Simulation summary

crystal; space group; functional; result
Ba5In4S7Te4; Imm2; r2SCAN+rVV10; distance to the next valence band 0.29 eV
Fe2Ta2Y; I4/mmm; r²SCAN; bulk modulus 123 GPa
As2Co2Nd; I4/mmm; r²SCAN; states at the Fermi level 0.38 per eV per atom
La3Pb3PdPt2; P-62m; r²SCAN; "interband ε2 (0.5 eV) 49; interband ε2 (0.75 eV) 30; interband ε2 (1 eV) 36; interband ε2 (1.25 eV) 35; interband ε2 (1.5 eV) 36; interband ε2 (2 eV) 20"